{"compound": "Li4Sm3Ge4", "space_group": "Immm", "method": "r²SCAN", "Drude plasma frequency [eV]": 2.78, "RMS Fermi velocity [×10⁵ m/s]": 5.16, "figure of merit ρ0λ [×10⁻¹⁶ Ω m²]": 34.5, "plasma frequency along the direction where it is lowest [eV]": 2.22, "ħω_p (max) [eV]": 3.45, "ρλ product along the best axis [×10⁻¹⁶ Ω m²]": 22.4}